Calculated properties

1. potassium tetrabromoplatinate(II) (space group P4/mmm), -1% biaxial strain in the (001) plane: LAK calculated band gap 1.66 eV